{"compound": "interstitial H near the interface of SiO2 on Si(001) (model 3)", "system": "1.3 Å into the amorphous SiO2 from interface 1, bonded to 1 Si at charge +1, bonded to 1 Si at charge -1", "method": "TASK", "remark": "one site in one model; shallow levels aren't counted", "thermodynamically stable charge state across the entire band gap of Si [e]": 1}